{"compound": "interstitial oxygen near the interface between amorphous Al2O3 and monolayer MoS2", "system": "depth 2.1 Å in a-Al2O3 from interface 1, q = +2: 1 Al and 1 O neighbours, q = -2: 2 Al and 1 H neighbours", "method": "HSE06+D3(BJ)", "remark": "one site in one model; the glass itself may hold the carrier; includes a wider rearrangement of the stack; not converged with the cell's size; an unsure charge correction; this method missed its lab check; includes rebonding", "mass-weighted structural difference between the equilibrium geometries in charge states +2 and 0 [amu^½ Å]": 19.4}
{"compound": "the gas-phase ligand exchange HfH2F2 + SiH4 → HfH3F + SiH3F", "method": "transition-state theory with Eckart tunneling on PBE0-D3(BJ)//ωB97X-D3(BJ)", "remark": "not checked against measurements", "log₁₀ of the second-order rate constant (cm³ molecule⁻¹ s⁻¹) in the infinite-pressure limit at 100 °C": -27.4, "log₁₀ of the second-order rate constant (cm³ molecule⁻¹ s⁻¹) in the infinite-pressure limit at 200 °C": -24.4, "log₁₀ of the second-order rate constant (cm³ molecule⁻¹ s⁻¹) in the infinite-pressure limit at 300 °C": -22.5, "log₁₀ of the second-order rate constant (cm³ molecule⁻¹ s⁻¹) in the infinite-pressure limit at 400 °C": -21.1}
{"compound": "gas-phase protolytic ligand exchange between YCl3 and CH3CH(CH3)OH forming Y(CH3CH(CH3)O)Cl2 and HCl", "method": "PBE0-D3(BJ)//ωB97X-D3(BJ)", "remark": "the same calculation in ωB97M-V missed its lab check on transition metals' reaction enthalpies", "reaction enthalpy ΔH_r (298 K) [kJ mol⁻¹]": 30.2}
{"compound": "a free-standing (101) film of 6 cation layers cut from anatase (I41/amd) TiO2", "system": "2×1 cell, bare, doped with 1 Al for Ti and 1 interstitial H per 39 Å² cell, dopants in the middle layers", "method": "PBEsol on r²SCAN+rVV10 geometries", "remark": "not checked against measurements", "solution energy (taking up corundum and H2O and giving off rutile TiO2) [eV per Al]": 0.154, "unsigned change in vacuum-level step relative to the undoped film [eV]": 0.02}
{"compound": "flat-held layered hexagonal Al0.67Sc0.33N containing P substituents on 2.08% of anion sites", "system": "unstressed, disorder represented by a single Al32Sc16PN47 quasirandom cell", "method": "LDA", "remark": "not checked against measurements", "cell length a [Å]": 3.417, "lattice constant c [Å]": 4.279}
{"compound": "SiC", "space_group": "F-43m", "system": "Ni on Si's site at the C core of the 90° Shockley partial, Burgers vector 1/6⟨112⟩, line along ⟨110⟩, glide plane (111), core structure: glide set, with the double-period reconstruction, one defect per 12.3 Å of line", "method": "dielectric-dependent r²SCAN hybrid on r²SCAN geometries", "remark": "the same calculation in r2SCAN missed its lab check in Si", "segregation energy from the bulk (charge state -1) to the dislocation core (charge state 0), Fermi level at mid-gap, sign chosen so that positive means attraction [eV]": 1.24}
{"compound": "Si0.5Ge0.5(100)(2×1) with two H per dimer (one on each atom)", "system": "etch step (*Ge)(*Si)SiH2 → the surface without it + SiH2(g) (SiH2 leaving; once the site has reacted with 1 H2), at the Si that starts bonded to H at 1.49, H at 1.49, Si at 2.35 and Ge at 2.39 Å, whose 2.39 Å bond breaks, whose 2.35 Å bond breaks, 1.22 nm² cell", "method": "RPBE//r²SCAN+rVV10", "remark": "r2SCAN+rVV10 missed its lab check on desorption; one random arrangement of the alloy", "net energy change of the reaction ending in isolated products [eV]": 3.68}
{"compound": "a bilayer of HfSSe (S-Hf-Se from the bottom) on ZrS2 midway between AbC AcB and AbC BaC stacking", "system": "sites lettered from the bottom, anions in capitals, strained to a common lattice", "method": "HSE06-D3(BJ) on r²SCAN+rVV10 geometries", "remark": "not checked against measurements; sensitive to the layer spacing, which this method didn't relax", "stacking energy with respect to AbC AcB [meV per unit cell]": 19.72}
{"compound": "platinum dialuminide (PtAl2)", "space_group": "Fm-3m, No. 225", "system": "phosphorus trapped by the platinum vacancy, P at a site neighboring 8 Al", "method": "r2SCAN", "remark": "rough, from a coarse k-mesh", "trace of the relaxation volume tensor [Å³]": -0.1}
{"compound": "monoclinic HfO2", "space_group": "P21/c", "system": "Zr on Hf's site next to interstitial F, charge -1", "method": "r2SCAN", "remark": "such values missed their lab check", "initial-state O 1s core-level shift ΔE_B with respect to the perfect crystal for the atom at 4.0 Å from the defect centre [eV]": -0.31}
{"compound": "C substituting for Si at the coincidence interface of tetragonal MoSi2(110) with N-terminated wurtzite AlN(000-1)", "system": "energetically preferred site, 0.71 nm² of interface per solute atom, 4:9 surface cells matched at 0.1°, mismatch strain of -2.8% and -3.1% taken up by AlN", "method": "r2SCAN", "remark": "an idealized interface, with no sites tried inside the AlN", "closest C-Si separation at the solute atom [Å]": 1.93, "closest C-Mo separation at the solute atom [Å]": 2.43, "Bader charge on the C solute atom [e]": -2.36, "atomic volume of the C solute (Voronoi) [Å³]": 13.5}
{"compound": "otherwise adsorbate-free Si(001) 2×1 surface with one P atom in the subsurface directly under the adsorption site", "system": "reaction SiH2Cl* → SiHCl* + H* (decomposition of an adsorbed fragment; the group's H moves to a surface Si atom that is three or more bonds from its site, and its Si atom bonds to a surface Si atom that is two bonds from its site) at the two atoms of one dimer (Si-SiH2Cl and Si-Cl), 2.36 nm² supercell", "method": "r²SCAN+rVV10", "remark": "not checked against measurements; a bare dimer is flat rather than buckled in some state; its electronic state is in doubt; the reference surface relaxed to a lower form", "net energy change on reaction, ΔE [eV]": -0.44}